First-principles data

Q: What does r2SCAN with the RPA's correction give for a neutral platinum-site vacancy (V_{Pt}) in hexagonal SrPt3Al2 (P6/mmm)?
A: The V_Pt formation energy (RPA-corrected) is 2.53 eV.

Task: estimate the DFT (r2SCAN) result for triclinic K24Ag7LaF48 (P-1).
Answer: enthalpy of formation -2.49 eV/atom

Task: estimate the r2SCAN+rVV10 result for tetragonal Tl4PbSe3 (I4/mcm).
Answer: K0 39 GPa

Task: estimate the DFT (r2SCAN) result for the (221) surface of Sr2Pd6Ge (C2/m).
Answer: vacuum work function 3.58 eV

Q: What does r2SCAN+rVV10 give for monoclinic Ca2Pd2In (C2/c)?
A: The theoretical density is 6.00 g/cc, the decomposition energy ΔEd (compound minus competing phases) is -35 meV per atom, the atomization energy per atom is 3.94 eV/atom and the Fermi-level density of states is 0.28 per eV per atom.

Task: estimate the hybrid DFT (HSE06) result for tetragonal Zn2SnS4 (I-42m).
Answer: enthalpy of formation -0.71 eV/atom

Task: estimate the the study of adsorption in HSE06+D4 (starting from r2SCAN's structures) result for a (100) slab of rock-salt ThN.
Answer: HSE06-D4 Ead of O -1.48 eV

Task: estimate the DFT (r2SCAN) result for monoclinic Ca2MnIrO6 (P21/c).
Answer: theoretical density 6.44 g/cc, decomposition energy ΔEd (compound minus competing phases) 32 meV per atom, atomization energy per atom 5.39 eV/atom and Fermi-level density of states 0.09 per eV per atom